Calculated properties

| crystal | system | method | remark | calculated band gap (counting any defect levels) [eV] |
|---|---|---|---|---|
| Y/Ta co-substituted Pca2₁ HfO2 (Y on 12.5% of cation sites, Ta on 12.5% of cation sites) | cell and ions relaxed to zero stress, single Hf24Y4Ta4O64 SQS cell | LDA | not checked against measurements | 3.59 |